According to M08-HX, MnIn2S2Se2 [P1] has a magnetic moment of 0.71 μB/atom. According to rSCAN, manganese gallium carbide (Mn₂GaC) [P6₃/mmc] (lattice fixed to that of Mo₂GaC) has a magnetic moment of 1.37 μB/atom.